DFT results

When Au2AsPO8 (C2) (+3.6% uniaxial strain along [010]) is calculated with PET-OMat-S (machine-learned potential) (remark: doubtful: it relaxed to a cell whose proportions differ from the given one's by over 8%), the energy relative to the unstrained cell is 0.345 meV/atom and the uniaxial stress, positive in tension is 0.195 GPa. When BaLu2O4 (barium lutetium oxide) (Fd-3m) (on the lattice of BaY2O4) is calculated with r2SCAN50, the calculated band gap is 7.46 eV. We ran PBEsol on Nb3V2Cr intermetallic (Cmmm) and found that its bulk modulus is 196 GPa. When Ag2SrCdCl6 (R3) is calculated with MACE-MPA-0 (machine-learned potential), the volume is 27.1 Å³ per atom. We ran PBEsol on MoRb2OBr5 (I4mm) (remark: without LO-TO splitting) and found that its highest zone-center phonon frequency is 958 cm⁻¹. We ran PBEsol on CaZrF6 (calcium zirconium fluoride) (C2/m) (on the lattice of CaTiF6) and found that its static dielectric constant is 6.3. When As4SeS3Br4 (Cm) is calculated with HSE03 (remark: doubtful: it includes the strain energy of another functional's geometry), the energy of mixing from AsSeBr and AsSBr in the P21/m structure is -13.25 meV/atom. When GaAs (gallium arsenide) (P42/mnm) (+2.4% biaxial strain in the (001) plane) is calculated with GW (G₀W₀@HSE06), the calculated smallest direct gap is 1.363 eV. Experimentally, unstrained GaAs (sphalerite, F-43m) has a band gap of 1.43 eV (at Γ). When Ga2BeSiN4 (I-42m) (on the lattice of BeAl2SiN4) is calculated with MS2, the calculated smallest direct gap is 3.867 eV. We ran GLLB-SC on Cd2HgZnSe2S2 (Pmm2) and found that its hole mass (harmonic mean over directions) is 0.262 m_e. We ran TASK on KLa2NbO6 (potassium lanthanum niobium oxide) (C2/m) (+3% biaxial strain in the (010) plane) and found that its calculated smallest direct gap is 5.007 eV. When Zn2La2PSbO2 (P4mm) is calculated with sX-LDA, the calculated band gap is 0.69 eV. When ScPdAuZn intermetallic (F-43m) is calculated with r2SCAN, the lattice constant a is 6.420 Å, the density is 10.38 g/cm³ and the mean distance to the nearest neighbour is 2.780 Å. We ran optB88-vdW on Ga2NSb (Cm) and found that its density of states within about 0.2 eV of the Fermi level is 0.186 states/eV per atom. We ran r2SCAN+D3(BJ) on ordered In1.5Al0.5S3 (Cm) and found that its calculated band gap is 0.96 eV. We ran PET-OMat-S (machine-learned potential) on InAl2N3 (P3m1) (+2.25% biaxial strain in the (10-10) plane) and found that its volume is 12.7 Å³ per atom.